- rhombohedral strontium lutetium aluminum oxide Sr₃LuAlO₆ (space group R3̄c): DFT (r2SCAN) calculated bandgap energy 4.37 eV
- triclinic lithium zinc molybdenum oxide Li₃ZnMoO₅ (space group P1̄): DFT (r2SCAN) total magnetic moment per atom 0.00 μB per atom
- tetragonal Li₆HgBi intermetallic (space group P4/mmm): r²SCAN+rVV10 crystal density 5.28 g/cm³, E_compound − E_competing phases 29 meV atom⁻¹, cohesive energy 2.04 eV/atom, density of states at the Fermi level 0.29 per eV per atom
- rhombohedral magnesium titanium hydride MgTiH₄ (space group R3̄m): DFT (r2SCAN) degree of current spin polarization (negative when minority-spin dominated) 0.0 %
- monoclinic calcium titanium sulfide CaTi₂S₄ (space group P2/m): r²SCAN+rVV10 crystal density 3.14 g/cm³, E_compound − E_competing phases 65 meV atom⁻¹, cohesive energy 5.32 eV/atom, density of states at the Fermi level 0.39 per eV per atom
- orthorhombic KTaB₂O₆ (space group Pmn2₁): hybrid DFT (HSE06) calculated direct band gap 5.58 eV, calculated band gap including spin-orbit coupling 5.24 eV
- orthorhombic sodium tungsten oxide NaW₃O₉ (space group Pmmm): r²SCAN+rVV10 enthalpy of formation -2.27 eV/atom
- K2PtH4 (space group I4/mmm), no spin: r²SCAN+rVV10 volume per atom 17.6 Å3/atom